{"compound": "BaCdF4", "space_group": "R-3m", "method": "GLLB-SC", "electron effective mass [m₀]": 0.68}
{"compound": "Ga3PAs2", "space_group": "P63mc", "system": "+0.8% biaxial strain in the (10-10) plane", "method": "DFT-PBEsol", "electron effective mass [m₀]": 0.05}
{"compound": "Cd2BeSSe2", "space_group": "I-4m2", "method": "DFT-r2SCAN", "electron effective mass [m₀]": 0.17}
{"compound": "BaPb2Sn3O9", "space_group": "P4/mmm", "system": "uniaxial strain ∥ [110]: +4.5%", "method": "r2SCAN+rVV10", "electron effective mass [m₀]": 0.24}